DFT results

Compound & Theory & Result \\
\hline
vertical MoSi₂N₄/Bi₂Se₃ heterostructure of monolayers & r2SCAN+rVV10 & binding energy 15.9 meV/Å²; spacing 3.37 Å; interface dipole -0.124 eV \\
P63/mmc Zr(0001) on P-3m1 BaMg2Bi2(0001) & r2SCAN+rVV10 & shortest distance across 2.88 Å; interface dipole 1.20 eV \\
GeTe(11-20) (R3m) deposited on CdSnAs₂(110) (I-42d) & r2SCAN+rVV10 with HSE06 band edges & valence offset (film less substrate) 0.594 eV; conduction offset (film less substrate) 1.11 eV \\
CoGa₃(001) (P4₂/mnm)/Cu₂CdGeTe₄(001) (I-42m) junction & r2SCAN+rVV10 & shortest distance across 2.41 Å; interface dipole 0.0263 eV \\
vertical BN/PbI₂ heterostructure of monolayers & r2SCAN+rVV10 with HSE06 band edges & electron barrier from the lower sheet into the upper 3.20 eV \\
FeAs₂(001) (Pnnm)/CuInS₂(101) (I-42d) junction & r2SCAN+rVV10 & work of separation 1.24 J/m²; shortest distance across 2.21 Å; interface dipole -0.598 eV \\
MgAu(110) (Pm-3m)/InPS₄(100) (I-4) junction & r2SCAN+rVV10 & shortest distance across 2.39 Å; interface dipole -1.49 eV \\
HgCdTe₂(001) (P-4m2) [zincblende (100)]/CaS(100) (Fm-3m) junction & r2SCAN+rVV10 & work of separation 0.333 J/m²; shortest distance across 2.78 Å; interface dipole 0.509 eV \\